First-principles data

Calculations on an O atom (neighbours Ga at 1.85 Å (which has 4 O), Ga at 1.87 Å (4 O), Zn at 2.02 Å (4 O)) in low-density amorphous InGaZnO4 (5.53 g/cm³) (pristine, quenched model 2, 1 eV broadening, energies calibrated against the measured ZnO peak) with LAK with a full core hole on r2SCAN geometries (remark: not checked against measurements; a learned potential made the glass) yield an O K-edge XANES peak height (absolute cross section, peak 1 of 2) of 1.19 Mb and an oxygen K-edge photoabsorption cross section at peak 2 of 2 of 0.41 Mb.